First-principles data

clean Ru(0001), reaction MoCl5 → MoCl4* + Cl* at a full inhibitor layer of butanethiol (bound by BuSH → C4H9S* + ½ H2; 5.7 per nm²), A = 1.57 nm² per cell
functional: optB88-vdW//r2SCAN+rVV10
remark: not checked against measurements; its electronic state is in doubt; the inhibitors move aside, over an unknown barrier; the top may be a constrained point on the way into the layer
saddle-point energy relative to the isolated reactants: 1.10 eV
change in transition-state energy on inhibition, inhibited minus uninhibited, most favourable site on each surface: 6.06 eV

a-InGaZnO<sub>4</sub> cooled at a rate of 270 × 10¹² K/s, In atom (with a share of the trapped electrons; neighbours O at 2.07, 2.07 and 2.14 Å; nearest metal In at 2.66 Å; 2.84 Å from the defect) at an O vacancy holding one H (charge -1; as H on metal; the missing O was bonded to 1 In, 1 Ga and 1 Zn; nearest metals Zn at 1.5 Å, Ga at 2.0 Å, In at 2.8 Å, In at 3.2 Å and Ga at 3.3 Å)
functional: r2SCAN ΔSCF
remark: not checked against measurements; a learned potential made the glass; it may ionize in a larger cell; metals trap two of the electrons, and in HSE06 such forms are almost never as stable as charge +1; without the cell's charged background, about 0.2 eV higher per unit of positive charge
In 3d binding energy relative to the average for indium in the defect-free film: -0.46 eV

pseudomorphic V/Mg(0001), 1 monolayer
functional: r2SCAN+rVV10
work function (WF): 3.95 eV
minimum interatomic distance between the first monolayer and substrate Mg: 2.93 angstrom
unsigned Hirshfeld spin moment per atom in the outermost layer: 3.66 Bohr magnetons
top-layer d-band centroid relative to the Fermi energy: 1.05 eV

α-cristobalite SiO2(101) with 4.9 F per nm², etch step (*O)SiF3 + FNO(g) → *ONO + SiF4(g) (FNO breaking the last Si-O back bond; once the site has reacted with 2 HF), 1.63 nm² cell
functional: HSE06-D3(BJ)//r2SCAN+rVV10
remark: r2SCAN+rVV10 missed its lab check on barriers; a lower path may exist
energy barrier from the adsorbed reactants to the transition state: 0.79 eV
ΔE<sub>TS</sub> vs. isolated reactants: 0.39 eV
ΔE‡_rev (adsorbed products → TS): 0.59 eV